Simulation summary

CsNaLiP (R3m, rhombohedral) by HSE06 hybrid DFT => calculated band gap 0.7 eV